Calculated properties

MgHg2ZnTe4 (P-4m2), -0.5% uniaxial strain along [001] | DFT-PBEsol | conduction-band effective mass 0.04 m₀